Simulation summary

| compound | space group | system | functional | result |
|---|---|---|---|---|
| CrPdAs | No. 189 | (101̄0) slab, 11.2 Å slab | PBEsol | density of states within about 0.2 eV of the Fermi level 0.511 states/eV per atom; spin polarisation near the Fermi level 32.59 %; largest spin moment on one atom 3.386 μB |
| TaMo₂Se₄S₂ | No. 8 | - | OFR2 | calculated band gap 0.0 eV |